Computed values

formula	symmetry	theory	remark	magnetic moment [μB/atom]
hexagonal Cr₂Fe₃Ni₉P₇	P6̄, no. 174	r²SCAN	the magnetic order is undecided	0.4